Calculated properties

Hf0.5Zr0.5O2, tetragonal, S.G. P42/nmc, 6.25% of cation sites occupied by Ti, lattice-matched to the polar phase's (111) plane under +1% biaxial strain, own minimum-energy orientation, cation disorder from a single Hf15Zr15Ti2O64 SQS by r2SCAN+rVV10 (remark: the tetragonal cell is distorted, and is tetragonal only on average) -> average Z*_Born(Ti) 5.22 e, average Z*_Born(Hf) 5.30 e, average Z*_Born(Zr) 5.40 e, average Z*_Born(O) -2.67 e
P21/c HfO2 with 12.5% of the cations replaced by Ti, lattice-matched to the polar phase's (111) plane under -2% biaxial strain, own minimum-energy orientation, cation disorder from a single Hf28Ti4O64 SQS by r2SCAN+rVV10 (remark: the monoclinic phase is strongly distorted) -> average Z*_Born(Ti) 5.29 e, average Z*_Born(Hf) 5.22 e, average Z*_Born(O) -2.61 e